Simulation summary

When ScCu2GaO4 (C2/m) is calculated with WC, the effective mass of electrons is 0.47 m_0.
When HfZrTi2O8 (Cm) is calculated with PBE (remark: doubtful), the effective mass of electrons is 1.97 m_0.
When monoclinic gallium indium oxide GaIn3O6 (Pm) (+2% [100] uniaxial strain) is calculated with optB88-vdW, the effective mass of electrons is 0.15 m_0.
We ran rSCAN on Sn3SiO8 (Immm) (+1.5% biaxial strain in the (001) plane) and found that its effective mass of electrons is 0.23 m_0.
When AsAl2BN4 (Pm) (+1.5% biaxial strain in the (001) plane) is calculated with WC, the effective mass of electrons is 0.94 m_0.
When rhombohedral calcium zinc oxide Ca3ZnO4 (R-3m) is calculated with LDA, the effective mass of electrons is 0.49 m_0.
We ran LDA on hexagonal MoSeTe (P-6m2) and found that its effective mass of electrons is 0.71 m_0.
When WMoS3Te (P21/m) is calculated with vdW-DF-C09 (remark: doubtful), the effective mass of electrons is 0.66 m_0.
When monoclinic AlGa3As3Sb (Cm) (-1.6% [001] uniaxial strain) is calculated with r2SCAN (remark: doubtful), the effective mass of electrons is 0.08 m_0.
We ran revPBE+D3(BJ) on SrGa2As2 (P21/c) (-1% biaxial strain in the (001) plane) and found that its effective mass of electrons is 0.31 m_0.
We ran r2SCAN+D3(BJ) on MgGeO3 (C2/m) and found that its effective mass of electrons is 0.36 m_0.
We ran LDA on α-cristobalite-like CO2 (P4_12_12) and found that its effective mass of electrons is 0.85 m_0.